Simulation summary

| Compound | Symmetry | Method | Valence spin splitting [meV] | Conduction spin splitting [meV] | Conduction spin splitting coefficient α [eV Å] |
|---|---|---|---|---|---|
| trigonal PaSeSBr | #156 | r2SCAN + SOC | 12 | 93 | 0.28 |